r2SCAN predicts that Mg₄SrO₅ (No. 12) (biaxially strained by +1.5% in the (001) plane) has a maximum distance from Sr to its first-shell neighbors of 2.524 Å and an εzz (z normal to the (001) plane) of -1.997 %.